We ran rev-vdW-DF2 on the band of the symmetric Si-Cl stretch of Cl bonded to Si (one mode per cell) at the reacting site after the step SiH2Cl2(g) → SiHCl2* + H* (at the two atoms of one dimer (bare Ge and bare Ge)) on clean, 2×1-reconstructed (001) face of germanium (in-plane cell area of 2.6 nm²) (remark: the product may have lower forms) and found that its harmonic wavenumber is 491 cm-1.

When the complex formed by a titanium dopant on a hafnium site and a silicon dopant on a hafnium site in monoclinic hafnium(IV) oxide (P21/c) (charge -1, C1 symmetry, local vibrational mode: the highest of 3, mainly a stretch of O-Si) is calculated with RPBE at r²SCAN's lattice (remark: its lab check passed, but had no case like this), the harmonic wavenumber is 841 cm-1.

When the band of the bend of OH bonded to Si (the higher in wavenumber of 2 such; one mode per cell) at the reacting site before the step O-Ru(EtCp)* + N2H4 → O-Ru(NHNH2)* + EtCpH (earlier: Ru(EtCp)(dmpd) binds at O-H and loses dmpd as Hdmpd; dmpd = 2,4-dimethylpentadienyl) on hydroxylated (101) face of α-cristobalite SiO2 with 4.9 OH nm⁻² present as single silanols (in-plane cell area of 1.6 nm²) is calculated with rev-vdW-DF2 (remark: such values missed their lab check in r2SCAN+rVV10), the harmonic wavenumber is 1041 cm-1.

We ran r²SCAN+rVV10 on the band of the W-O stretch of O bonded to Hf and three W (the 2nd highest in wavenumber of 3 such; one mode per cell) at the reacting site after the step HfCl4 → HfCl3* + Cl* on W(110), with half a layer of O in threefold hollows (2×1) (1.1 nm² cell) (remark: such values missed their lab check in r2SCAN+rVV10; the product may have lower forms) and found that its harmonic wavenumber is 524 cm-1.